We ran PBE0-D3(BJ)//ωB97X-D3(BJ) on the gas-phase dissociative electron attachment e⁻ + [AlMe2(OiPr)]2 → AlMe2(OiPr)⁻ + AlMe2(OiPr) (remark: not checked against measurements) and found that its thermodynamic threshold energy at 0 K is 2.57 eV. When the gas-phase dissociative ionization e⁻ + AlFCl → AlCl + F⁺ + 2 e⁻ is calculated with r2SCAN-D4//ωB97X-D3(BJ) (remark: not checked against measurements), the thermodynamic threshold energy at 0 K is 22.43 eV. When the gas-phase dissociative electron attachment e⁻ + Mg(iPr)Cl → MgCl⁻ + iPr is calculated with CCSD(T)//ωB97X-D3(BJ) (remark: not checked against measurements), the thermodynamic threshold energy at 0 K is 0.65 eV. We ran B2GP-PLYP-D3(BJ)//ωB97X-D3(BJ) on the gas-phase ion-pair formation e⁻ + MoCpCl(CO)3 → MoCp(CO)3⁺ + Cl⁻ + e⁻ (remark: not checked against measurements) and found that its thermodynamic threshold energy at 0 K is 6.96 eV. When the gas-phase dissociative electron attachment e⁻ + SO(OH)2 → SO(OH) + OH⁻ (parent molecule: sulfurous acid) is calculated with CCSD(T)//ωB97X-D3(BJ) (remark: not checked against measurements), the thermodynamic threshold energy at 0 K is 1.36 eV. When H⁺ fragment ion production via e⁻ + TiH3(SH) → TiH2(SH) + H⁺ + 2e⁻ in the gas phase is calculated with PBE0-D3(BJ)//ωB97X-D3(BJ) (remark: not checked against measurements), the thermodynamic threshold energy at 0 K is 15.82 eV. We ran CCSD(T)//ωB97X-D3(BJ) on the gas-phase dissociative electron attachment e⁻ + Si(nPr)Cl2 → SiCl2 + nPr⁻ (remark: not checked against measurements) and found that its thermodynamic threshold energy at 0 K is 1.93 eV. We ran r2SCAN-D4//ωB97X-D3(BJ) on the gas-phase dissociative electron attachment e⁻ + InMe2(vinyl) → InMe(vinyl)⁻ + CH3 (remark: not checked against measurements) and found that its thermodynamic threshold energy at 0 K is 1.11 eV.